## Y-doped 180° (100) domain wall (Y on the Hf site) in the polar orthorhombic Pca2_1 phase of Hf0.5Zr0.5O2, tetragonal distortion pattern retained, polar layers in registry, cations ordered in alternating (001) planes, q = -1, defect at fractional coordinates (0, 0, 0) of the nonpolar parent, 51 Å² of wall per defect, wall migration without O atoms leaving their cation tetrahedra
LDA on r²SCAN+rVV10 geometries results
remark: not checked against measurements; depends on the cell's width
barrier for the same area of wall without the defect: 0.293 eV

## first transition state in the aqueous cleavage of the Si-Ge bond of Si(OSiH3)2(GeH3)-GeH3 (a cluster model of SiGe under its native oxide) by water, 3 further explicit waters, in pure water, direct path with no adduct; at this point: Si-O forms, Si-Ge breaks and H transfer
ωB97M-V/SMD//B3LYP-D4 results
Si-Ge Wiberg bond order (bond to the leaving group): 0.10
intrinsic atomic orbital charge on the central Si: 1.49 e
intrinsic atomic orbital charge on the leaving Ge: -0.38 e
Si-O Wiberg bond order (forming bond): 0.60

## nitrogen incorporated in place of oxygen in an amorphous In-Ga-O network (In-to-Ga ratio of 3 to 1), parent site O, CN = 3: Ga (1.82 Å), In (2.23 Å), In (2.24 Å)
DD-PBE0 results
remark: a learned potential made the glass; not checked against measurements, and a related check on crystals missed; a single hole may be bound too weakly; one site in one model
effective correlation energy U: -0.10 eV

## SiGe (F-43m) with N on 0.926% of the Si sites (2.2×10²⁰ cm⁻³), ordered alloy, periodic array of neutral dopants, at the undoped r2SCAN lattice, site symmetry -43m
r²SCAN results
remark: not checked against measurements
mean nearest-neighbor distance of N: 2.131 Å
displacement of N from the lattice site: 0.00 Å
magnetic moment per dopant: 0.57 μB
mean nearest-neighbor distance of the replaced atom in the undoped host: 2.402 Å

## aqueous Si-O bond scission in Si(CH3)(OH)2-OSiH3 (low-k OSG cluster model) by 2 HF, 3 additional explicit water molecules, 1 M preassociated etchant, associative pathway
ωB97M-V/SMD//B3LYP-D4 results
remark: this method missed its lab check
Gibbs energy barrier at 25 °C (largest rise from the reactants or any minimum reached first): 68.1 kJ/mol
log10 of the Eyring rate per bond in s⁻¹ (25 °C, 1 mol/L of preassociated etchant): 0.9

## vacancy V_Al on La-terminated Al2La(100) (Strukturbericht C15), unreconstructed surface, lowest-energy termination
GGA-PBEsol results
remark: the same calculation in r2SCAN missed its lab check on pure metals' adatoms; its lowest form is La vacancy plus La on Al's site; this ideal face wouldn't be stable in equilibrium
migration barrier (along the faster of two perpendicular surface axes): 0.88 eV
activation energy of diffusion, formation plus migration (along the faster of two perpendicular surface axes, stoichiometric crystal at 300 °C): 1.27 eV
migration barrier counted from the lowest metastable state on its path (along the faster of two perpendicular surface axes): 0.57 eV
migration barrier (along the slower of two perpendicular surface axes): 1.88 eV
activation energy of diffusion, formation plus migration (along the slower of two perpendicular surface axes, stoichiometric crystal at 300 °C): 2.27 eV
migration barrier counted from the lowest metastable state on its path (along the slower of two perpendicular surface axes): 1.57 eV

## freestanding (001)-oriented monoclinic Hf0.5Zr0.5O2 (P21/c) thin film with a thickness of 6 cation layers, alternate-plane Hf/Zr ordering, N-for-O substitution at 1 × (2 for 3) per 27 Å² of each face
one-shot HSE06 on r²SCAN+rVV10 orbitals and geometries results
remark: not checked against measurements; the k-mesh can miss a band edge
ionisation energy (face with the higher vacuum level): 7.09 eV
ionisation energy (face with the lower vacuum level): 7.02 eV
electron affinity (face with the higher vacuum level): 3.01 eV
electron affinity (face with the lower vacuum level): 2.93 eV
calculated band gap (counting any surface states): 4.1 eV

## substrate-free film of 10 cation layers cut parallel to (001) from crystalline TiO2 of the α-PbO2 structure type (Pbcn), hkl relative to a 4.5 Å × 5.5 Å × 4.9 Å cell, unpassivated
one-shot HSE06 on r²SCAN+rVV10 orbitals and geometries results
remark: not checked against measurements
surface energy (mean of both faces): 1.2 J/m2

## amorphous 1:2:1 indium-gallium-zinc oxide, O atom (bonded to 1 In and 2 Ga at 1.84 to 2.14 Å), defect-free quenched configuration #3
LAK on r²SCAN geometries results
remark: such values missed their lab check; a learned potential made the glass
quadrupole coupling C_Q of ¹⁷O: 4.33 MHz

## Ru(CO)3 + N2H4 → Ru(NH2)2(CO)3 (gas phase, oxidative addition)
transition-state theory with Eckart tunneling on ωB97M-V//ωB97X-D3(BJ) results
remark: this method missed its lab check on rates; spin-contaminated; a lower saddle may exist; may be far slower at low pressure
log10 of the rate constant in cm³ molecule⁻¹ s⁻¹ (100 °C, high-pressure limit): -15.7
log10 of the rate constant in cm³ molecule⁻¹ s⁻¹ (200 °C, high-pressure limit): -15.5
log10 of the rate constant in cm³ molecule⁻¹ s⁻¹ (300 °C, high-pressure limit): -15.4
log10 of the rate constant in cm³ molecule⁻¹ s⁻¹ (400 °C, high-pressure limit): -15.2

## Hf(NMe2)4 adsorbed on aminated monoclinic HfO2(001), with 3.8 bridging NH2 and 3.8 bridging OH per nm², coverage 0.95 per nm², reacted: HfC8H25N4 (with H from the surface, on N and O)
ωB97M-V//r²SCAN+rVV10 results
remark: not checked against measurements; the surface is metastable, as it has a lower form; other products may be lower
reactive adsorption energy from the gas (negative if exothermic): -2.34 eV

## cubic Al1 Pt1 (P2_13, No. 198), randomly placed Pt atoms on Al sites, 6.2 defects per 100 lattice sites, i.e. 12% of the Al sublattice
GGA-PBEsol results
density of states at the Fermi level: 0.35 states/(eV atom)